{"formula": "amorphous SiO2 with 4.1 OH/nm²", "case": "tricarbonyl(cycloheptatriene)molybdenum adsorbed on a full inhibitor layer of acetic acid (bound by AcOH + OH* → C2H3O2* + H2O; 3.4 per nm²), less one molecule per cell,, lateral cell area: 1.45 nm²", "xc": "transition-state theory on optB88-vdW//r2SCAN+rVV10", "remark": "not checked against measurements; one patch of a glass that a learned potential made; the slab has a lower form; with estimated vibrations", "molecular desorption activation energy from the local Arrhenius slope at 250 °C [eV]": 0.89, "log10 of the molecular desorption rate constant in s⁻¹ at 150 °C": 7.3, "log10 of the molecular desorption rate constant in s⁻¹ at 250 °C": 9.4, "log10 of the molecular desorption rate constant in s⁻¹ at 350 °C": 10.7}
{"formula": "amorphous Si3N4 film surface with NH2 and NH site densities of 4.3 and 4.3 nm⁻², respectively", "case": "RuO4 adsorbed on a full inhibitor layer of butanoic acid (bound by nPrCOOH + NH2* → C4H7O2* + NH3; 4.3 per nm²), lateral cell area: 1.16 nm²", "xc": "transition-state theory on HSE06-D3(BJ)//r2SCAN+rVV10", "remark": "not checked against measurements; one patch of a glass that a learned potential made; the slab has a lower form; with estimated vibrations", "molecular desorption activation energy from the local Arrhenius slope at 250 °C [eV]": 0.43, "log10 of the molecular desorption rate constant in s⁻¹ at 150 °C": 10.2, "log10 of the molecular desorption rate constant in s⁻¹ at 250 °C": 11.3, "log10 of the molecular desorption rate constant in s⁻¹ at 350 °C": 11.9}
{"formula": "pristine W(110)", "case": "tetrakis(ethylmethylamido)hafnium adsorbed, lateral cell area: 1.13 nm²", "xc": "transition-state theory on optB88-vdW//r2SCAN+rVV10", "remark": "not checked against measurements; crowded by its periodic images", "molecular desorption activation energy from the local Arrhenius slope at 250 °C [eV]": 3.19, "log10 of the molecular desorption rate constant in s⁻¹ at 150 °C": -14.1, "log10 of the molecular desorption rate constant in s⁻¹ at 250 °C": -6.8, "log10 of the molecular desorption rate constant in s⁻¹ at 350 °C": -1.9, "log10 of the molecular desorption rate constant in s⁻¹ at 450 °C": 1.6}
{"formula": "amorphous HfO2 with 6.7 OH/nm²", "case": "isopropoxodimethylaluminium adsorbed, lateral cell area: 1.19 nm²", "xc": "transition-state theory on ωB97M-V//r2SCAN+rVV10", "remark": "not checked against measurements; includes a rearrangement of the surface; one patch of a glass that a learned potential made", "molecular desorption activation energy from the local Arrhenius slope at 250 °C [eV]": 2.79, "log10 of the molecular desorption rate constant in s⁻¹ at 150 °C": -12.3, "log10 of the molecular desorption rate constant in s⁻¹ at 250 °C": -6.0, "log10 of the molecular desorption rate constant in s⁻¹ at 350 °C": -1.7, "log10 of the molecular desorption rate constant in s⁻¹ at 450 °C": 1.4}